Calculated properties

* 0.50 ML O/W(110) in the (2×1) phase (3-fold hollow sites), MoCl5 adsorbed on a full inhibitor layer of aniline (bound by aniline → C6H6N* + ½ H2; 3.5 per nm²), in-plane cell area 1.70 nm²: rev-vdW-DF2//r2SCAN+rVV10 (remark: not checked against measurements; the adsorbed precursor is ionized, so this holds only at about one per cell) non-dissociative adsorption energy (negative if bound) -0.79 eV